Calculated properties

When PdNiCs4SbP3 [Amm2] (temperature: 300) is calculated with Boltzmann equation in r2SCAN, the mean lattice thermal conductivity in r2SCAN at 300 K is 0.28 W/(m K), the lattice thermal conductivity in its worst direction at 300 K by the Boltzmann equation in r2SCAN is 0.19 W/(m K), the ratio of the best direction's lattice thermal conductivity to the worst's at 300 K by the Boltzmann equation in r2SCAN is 1.80, the mean width of the phonons, as a share of their frequency, at 300 K by the Boltzmann equation in r2SCAN is 5.98 % and the share of the lattice thermal conductivity that is tunnelling between modes at 300 K by the Boltzmann equation in r2SCAN is 42.52 %.

We ran Boltzmann equation in r2SCAN on half-Heusler AlLiGe (temperature: 300) and found that its mean lattice thermal conductivity in r2SCAN at 300 K is 18.8 W/(m K), its lattice thermal conductivity in its worst direction at 300 K by the Boltzmann equation in r2SCAN is 18.78 W/(m K), its ratio of the best direction's lattice thermal conductivity to the worst's at 300 K by the Boltzmann equation in r2SCAN is 1.00, its mean width of the phonons, as a share of their frequency, at 300 K by the Boltzmann equation in r2SCAN is 0.86 % and its share of the lattice thermal conductivity that is tunnelling between modes at 300 K by the Boltzmann equation in r2SCAN is 0.84 %.

When LiNa2K3AsP17 [P1] (temperature: 300) is calculated with Boltzmann equation in r2SCAN, the mean lattice thermal conductivity in r2SCAN at 300 K is 0.32 W/(m K), the lattice thermal conductivity in its worst direction at 300 K by the Boltzmann equation in r2SCAN is 0.31 W/(m K), the ratio of the best direction's lattice thermal conductivity to the worst's at 300 K by the Boltzmann equation in r2SCAN is 1.09, the mean width of the phonons, as a share of their frequency, at 300 K by the Boltzmann equation in r2SCAN is 6.69 % and the share of the lattice thermal conductivity that is tunnelling between modes at 300 K by the Boltzmann equation in r2SCAN is 49.71 %.

When Mg2ZnO3 [P-3m1] (temperature: 300) is calculated with Boltzmann equation in r2SCAN, the mean lattice thermal conductivity in r2SCAN at 300 K is 12.5 W/(m K), the lattice thermal conductivity in its worst direction at 300 K by the Boltzmann equation in r2SCAN is 8.82 W/(m K), the ratio of the best direction's lattice thermal conductivity to the worst's at 300 K by the Boltzmann equation in r2SCAN is 1.62, the mean width of the phonons, as a share of their frequency, at 300 K by the Boltzmann equation in r2SCAN is 1.92 % and the share of the lattice thermal conductivity that is tunnelling between modes at 300 K by the Boltzmann equation in r2SCAN is 4.00 %.